{"compound": "PtNi4", "space_group": "I4/m", "system": "(001) biaxial strain, ε = +1.6%", "method": "PBEsol+SOC", "electronic density of states near the Fermi level (within about 0.2 eV) [states/eV per atom]": 1.583, "largest on-site spin moment [μB]": 0.615, "largest orbital moment magnitude on any atom [μB]": 0.104}
{"compound": "Au3Ni4Si", "space_group": "P4/mmm", "system": "P = 9 GPa", "method": "revTPSS", "remark": "doubtful: the average over energy may be far from the value at the Fermi level itself, and can even change the other way", "electronic density of states near the Fermi level (within about 0.2 eV) [states/eV per atom]": 0.854}
{"compound": "Zr3RhFe2Al3", "space_group": "P-62m", "method": "DFT-PBEsol", "electronic density of states near the Fermi level (within about 0.2 eV) [states/eV per atom]": 0.760, "arithmetic mean of the Voigt and Reuss shear moduli [GPa]": 57.87, "modulus of elasticity (Hill average) [GPa]": 154.4, "stiffness matrix element C11 [GPa]": 229.4, "stiffness matrix element C12 [GPa]": 106.0, "stiffness matrix element C13 [GPa]": 137.0}
{"compound": "Ti7AlN2", "space_group": "Fm-3m", "method": "rMS-RPBEl", "electronic density of states near the Fermi level (within about 0.2 eV) [states/eV per atom]": 1.020}